DFT results

Compound, Space group, Case, Method, Remark, Result, observed
CrTi3ZrN5, I4mm, "(110) surface, 4.3 Å film", PBEsol, -, work function φ 2.7 eV, -
trigonal VSiC₂(112̄0) surface, "P3m1, No. 156", 4.7 Å slab, PET-MAD-S 1.6 (machine-learned potential), -, surface energy per unit area 2.4 J/m2, -
Ca3CdN2I2, Cmm2, -, PBEsol, -, calculated VBM–CBM gap 0.5 eV, -
hexagonal Sn₂Ag₃Au₃, "P6̄m2, No. 187", "V_{Au}×, 24-atom supercell, referenced to the pure elements", PBEsol, doubtful, E_f 0.2 eV, -
cubic PtRb₂I₆(111) surface, -, 12.9 Å slab, r2SCAN, -, mean NN distance 2.959 Å; geometric slab thickness excluding atomic radii 9.682 Å; minimum nearest-neighbour distance 2.693 Å, -
orthorhombic ordered Sn₀.₅Si₀.₂₅Ge₀.₂₅O₂, "Immm, No. 71", -, LDA, -, crystal density 6.402 g/cm^3; mean NN distance 1.846 Å; cell length a 5.969 Å; b 6.306 Å; unit-cell edge length c 6.424 Å; average nearest-neighbor distance around Si (CN = 6) 1.815 Å, -
Ge₂PbC₃, -, "freestanding sheet, in-plane strain εxx = εyy = +1.2%", MS2, doubtful, work function φ 4.2 eV, -
Nb2CS2, R-3m, "sheet, 2 layers", PBE+D3(BJ), -, cleavage energy Ecl 0.6 J/m2, -
orthorhombic Ag₂Mg(001) surface, "Cmcm, No. 63", 9.5 Å slab, PBEsol, -, surface energy per unit area 0.9 J/m2, -
HfSeS, P3m1, "Al substituting for Hf (site 1 of 2), 1 in 8", r2SCAN, doubtful, calculated largest spacing between adjacent energy levels near the Fermi level 0.695 eV, -
wurtzite AlN(101̄0) surface, -, 10.7 Å slab, PBE+D3, -, EA 2.8 eV, AlN (P63mc): electron affinity = 1.9 eV
MoReS2Se2, Cm, "sheet, 2 layers", r2SCAN, -, density of states N(E) averaged over approximately EF ± 0.2 eV 0.425 states/eV per atom, -